First-principles data

According to r2SCAN meta-GGA, Co6NiTa2V2 (space group P3m1, no. 156) ((0001)-plane biaxial strain: -4.5%, cell clamped out of plane) has an average distance from each atom to its closest neighbor of 2.306 Å, a min. Co–1NN distance of 2.193 Å and a maximum first-shell Co–neighbour separation r_max of 2.823 Å. According to r2SCAN meta-GGA, NbPd2Au (space group R-3m, no. 166) (at the lattice parameters of VPd2Au) has an average distance from each atom to its closest neighbor of 2.742 Å and an average distance from the Nb site to its 12 nearest neighbors of 2.755 Å. At the r2SCAN meta-GGA level, GaAlBi2 (space group Pmm2, no. 25) ((001)-plane biaxial strain: +3%, cell clamped out of plane) shows an average distance from each atom to its closest neighbor of 2.809 Å, a min. Ga–1NN distance of 2.806 Å and a maximum first-shell Ga–neighbour separation r_max of 2.811 Å. At the rev-vdW-DF2 level, FeC6Ge2N6 (space group P-3, no. 147) (at the lattice parameters of FeC6Sn2N6) shows an average distance from each atom to its closest neighbor of 1.334 Å and an average distance from the Ge site to its 3 nearest neighbors of 2.011 Å. According to DFT (PBEsol), keatite (SiO2) (space group P4_32_12, no. 96) (shear strain of +2.4% between the [001] and [110] directions) has an average distance from each atom to its closest neighbor of 1.616 Å, a min. Si–1NN distance of 1.612 Å and a maximum first-shell Si–neighbour separation r_max of 1.628 Å. According to DFT (PBEsol), YMnFeGe2 (space group I-4m2) (+1.5% biaxial strain in the (001) plane, other dimensions held) has an average distance from each atom to its closest neighbor of 2.518 Å, a min. Fe–1NN distance of 2.379 Å and a maximum first-shell Fe–neighbour separation r_max of 2.379 Å. According to r2SCAN meta-GGA, rock-salt TaC (space group Fm-3m) (+1.6% uniaxial strain along [110], other dimensions held) has an average distance from each atom to its closest neighbor of 2.231 Å, a min. Ta–1NN distance of 2.231 Å and a maximum first-shell Ta–neighbour separation r_max of 2.249 Å. At the DFT (PBEsol) level, Na3PSe4 (space group Pmn2_1, no. 31) (at the lattice parameters of Ag3PSe4) shows an average distance from each atom to its closest neighbor of 2.426 Å and an average distance from the Na site to its 6 nearest neighbors of 2.952 Å. According to HSE06+D3, HfZrPdS6 (space group P1, no. 1) ((010)-plane biaxial strain: +2%, cell clamped out of plane) has an average distance from each atom to its closest neighbor of 2.327 Å, a min. Pd–1NN distance of 2.332 Å and a maximum first-shell Pd–neighbour separation r_max of 2.371 Å. At the r2SCAN meta-GGA level, Ag8Ga (space group I4/mmm, no. 139) (at the lattice parameters of Ag8Pb) shows an average distance from each atom to its closest neighbor of 2.953 Å and an average distance from the Ga site to its 12 nearest neighbors of 2.956 Å. According to r2SCAN meta-GGA, YTaPb (space group P4/nmm, no. 129) (at the lattice parameters of YTaGe) has an average distance from each atom to its closest neighbor of 2.886 Å and an average distance from the Pb site to its 9 nearest neighbors of 2.915 Å. According to r2SCAN meta-GGA, LaPtAlGe (space group Cmcm, no. 63) (ε = +2% along [010], all other strain components zero) has an average distance from each atom to its closest neighbor of 2.703 Å, a min. Ge–1NN distance of 2.497 Å and a maximum first-shell Ge–neighbour separation r_max of 2.602 Å.